BaPtSb [P6_3/mmc], neutral V_Ba, Ba-rich chemical potentials; r2SCAN meta-GGA; E_f: 4.46 eV
TaPt5Be [P4/mmm], neutral V_Pt, Pt-rich chemical potentials; r2SCAN meta-GGA; E_f: 1.32 eV
CdGa32Al3N36 [P3], neutral V_N, N-rich chemical potentials; r2SCAN meta-GGA; E_f: 0.33 eV
ZnBe3Te4 [I-42m], neutral V_Zn, Zn-rich chemical potentials; r2SCAN+rVV10; E_f: 2.67 eV